Computed values

Crystal	System	Functional	Remark	XPS chemical shift of Hf 4f7/2 from the substrate component [eV]
hydroxylated m-HfO₂(1̄11) with terminal and bridging OH coverages of 2.3 and 2.3 nm⁻²	surface Hf atom (bonded to 6 O, and to N of the adsorbate; 1.8 Å below the adsorbate-free surface's top heavy atom; one of 2 alike) beside the adsorbed product of the step O-H* + Mo(NtBu)2(NMe2)2 → O-Mo(NtBu)2(NMe2)* + HNMe2, areal coverage of 0.76 per square nanometer	PBEsol ΔSCF on r2SCAN+rVV10 geometries	its lab check passed, but had no case like this; the product may have lower forms; less sure for a transition metal in a compound	0.01